Computed values

CuMn3(PO4)4 in Pm, No. 6
functional: r²SCAN+U
formation energy: -2.16 eV/atom

Fe14GaGe in Cmmm
functional: r²SCAN
formation energy: -0.04 eV/atom

V2O3F in Amm2, No. 38
functional: r²SCAN+U
formation energy: -2.67 eV/atom

Ca6PtAg5 in Cmmm
functional: r²SCAN
formation energy: -0.40 eV/atom

filled skutterudite LaOs4P12 in Im-3, No. 204
functional: r²SCAN
formation energy: -0.71 eV/atom

Ca5PtGe2 in I4/mcm, No. 140
functional: r²SCAN
formation energy: -0.72 eV/atom

Cs2RbIrBr6 in Fm-3m, No. 225
functional: r²SCAN+rVV10
formation energy: -1.37 eV/atom

BiCu2AlSe4 in I-42m, No. 121
functional: r²SCAN+rVV10
formation energy: -0.45 eV/atom